With r²SCAN+rVV10, we obtain for hexagonal yttrium niobium boride YNbB$_4$ [P6/mmm] a V/N of 10.4 A^3/atom.

With r²SCAN, we obtain for hexagonal Ti-Ta-Ni compound TiTaNi$_6$ [P$\bar{6}$m2] a {0001} Wulff area fraction of 11.4 %.